{"compound": "In3Al2N5", "space_group": "P3, No. 143", "method": "r2SCAN", "V/N [Å^3/atom]": 14}
{"compound": "FeBrCl2(110) surface", "space_group": "C2/c, No. 15", "method": "r2SCAN+U+rVV10", "ionization potential (IP) [eV]": 7.2}
{"compound": "LiGe", "space_group": "R-3m", "system": "(0001) surface", "method": "r2SCAN", "specific surface energy [J m-2]": 0.3}
{"compound": "PdTa2O7", "space_group": "Cmmm, No. 65", "method": "r2SCAN+rVV10", "magnetization M [Bohr magnetons per atom]": 0.0}
{"compound": "Pb2S", "space_group": "P-3m1, No. 164", "method": "r2SCAN+rVV10", "V/N [Å^3/atom]": 27}
{"compound": "LiBaH3", "space_group": "Pm-3m, No. 221", "method": "r2SCAN", "V/N [Å^3/atom]": 13}
{"compound": "Ag4PtSe3", "space_group": "P21/c, No. 14", "method": "r2SCAN+rVV10", "V/N [Å^3/atom]": 20}
{"compound": "CrRuF8", "space_group": "P-1", "method": "r2SCAN+U+rVV10", "V/N [Å^3/atom]": 13}
{"compound": "ZrNiCu", "space_group": "Cmcm", "system": "no spin", "method": "r2SCAN", "crystallographic density D_x [g/cm^3]": 8.02, "cohesive energy [eV per atom]": 5.09, "DOS at E_F [per eV per atom]": 0.533}
{"compound": "LaYHfSe5", "space_group": "P21/m, No. 11", "method": "r2SCAN+rVV10", "crystallographic density D_x [g/cm^3]": 6.34, "E_hull (compound itself excluded from the hull) [meV/atom]": 95, "cohesive energy [eV per atom]": 5.52}
{"compound": "NaLi5Ba3Fe3Al3As8P", "space_group": "Pmmn, No. 59", "method": "r2SCAN", "magnetization M [Bohr magnetons per atom]": 0.0}
{"compound": "TiV5Ga2", "space_group": "P-4m2, No. 115", "method": "PBEsol", "magnetization M [Bohr magnetons per atom]": 0.0}
{"compound": "FeCoAl4", "space_group": "P4/mmm", "method": "r2SCAN", "largest atomic magnetic moment [μB]": 0.96, "saturation magnetization [T]": 0.00, "magnitude of the spin polarization at the Fermi level [%]": 0.00, "magnetic energy difference ΔE = E_other − E_FM (lowest-energy other order) [meV per magnetic atom]": -16}
{"compound": "Sr2LaO3", "space_group": "P-6m2, No. 187", "method": "r2SCAN", "largest atomic magnetic moment [μB]": 0.25, "saturation magnetization [T]": 0.00, "magnetic energy difference ΔE = E_other − E_FM (lowest-energy other order) [meV per magnetic atom]": -6}
{"compound": "Li2Cu2O3", "space_group": "Cmcm, No. 63", "method": "r2SCAN", "remark": "the magnetic order is undecided", "largest atomic magnetic moment [μB]": 0.76, "saturation magnetization [T]": 0.23, "magnitude of the spin polarization at the Fermi level [%]": 82, "magnetic energy difference ΔE = E_other − E_FM (lowest-energy other order) [meV per magnetic atom]": 1}
{"compound": "Mn3AlC", "space_group": "Pm-3m, No. 221", "system": "double counting: fixed, bands: r2scan, kelvin: 600", "method": "r2SCAN+DMFT at 600 K with a fixed double counting, paramagnetic", "E_g (DMFT, paramagnetic) [eV]": 0.0, "DMFT local moment m_loc on long timescales [μB]": 1.66, "equal-time local moment from DMFT [μB]": 2.48}
{"compound": "CrAgGe2", "space_group": "P4/mmm, No. 123", "method": "r2SCAN", "remark": "the magnetic order is undecided", "largest atomic magnetic moment [μB]": 2.34, "saturation magnetization [T]": 0.10, "magnitude of the spin polarization at the Fermi level [%]": 17, "magnetic energy difference ΔE = E_other − E_FM (lowest-energy other order) [meV per magnetic atom]": -22}
{"compound": "La12Fe6Sn", "space_group": "Im-3, No. 204", "method": "r2SCAN", "computed band-gap energy [eV]": 0.0}
{"compound": "Li3Co2Pt7Ga4", "space_group": "P4/nmm, No. 129", "method": "PBEsol", "crystallographic density D_x [g/cm^3]": 14.04, "E_hull (compound itself excluded from the hull) [meV/atom]": 31, "DOS at E_F [per eV per atom]": 0.44}
{"compound": "MgSnO", "space_group": "C2/m", "method": "r2SCAN+rVV10", "V/N [Å^3/atom]": 16}
{"compound": "Cr7Ge", "space_group": "R-3m, No. 166", "method": "r2SCAN", "crystallographic density D_x [g/cm^3]": 6.91, "E_hull (compound itself excluded from the hull) [meV/atom]": 20, "cohesive energy [eV per atom]": 3.52, "DOS at E_F [per eV per atom]": 0.43}
{"compound": "CoBTe3", "space_group": "P4/nmm, No. 129", "method": "r2SCAN+rVV10", "formation energy from the elements [eV per atom]": 0.2}
{"compound": "Li6LaAs3", "space_group": "P31m, No. 157", "method": "r2SCAN", "V/N [Å^3/atom]": 18}
{"compound": "CuSnO3", "space_group": "P-1, No. 2", "method": "r2SCAN+U", "crystallographic density D_x [g/cm^3]": 6.60, "E_hull (compound itself excluded from the hull) [meV/atom]": 102}
{"compound": "Y2RuO6", "space_group": "C2/c, No. 15", "method": "r2SCAN+rVV10", "computed E_g^dir [eV]": 0.94}
{"compound": "IrAlSi", "space_group": "Pnma, No. 62", "method": "r2SCAN", "crystallographic density D_x [g/cm^3]": 8.68, "E_hull (compound itself excluded from the hull) [meV/atom]": 227, "cohesive energy [eV per atom]": 5.69, "DOS at E_F [per eV per atom]": 0.35}
{"compound": "SrSc2O2", "space_group": "I4/mmm, No. 139", "method": "r2SCAN", "V/N [Å^3/atom]": 20}
{"compound": "BaFe2O3", "space_group": "I41/amd, No. 141", "method": "HSE06", "largest atomic magnetic moment [μB]": 3.40, "saturation magnetization [T]": 0.00, "magnetic energy difference ΔE = E_other − E_FM (lowest-energy other order) [meV per magnetic atom]": -53}
{"compound": "Zn5Cr2N7(201) surface", "space_group": "Cc, No. 9", "method": "r2SCAN", "specific surface energy [J m-2]": 1.2}
{"compound": "FeScGeSe5", "space_group": "P-1, No. 2", "method": "r2SCAN+rVV10", "formation energy from the elements [eV per atom]": -0.8}
{"compound": "Au5BO4", "space_group": "P-42m", "method": "r2SCAN", "V/N [Å^3/atom]": 15}
{"compound": "FeN(331) surface", "space_group": "F-43m, No. 216", "method": "r2SCAN", "remark": "may be polar", "specific surface energy [J m-2]": 1.8}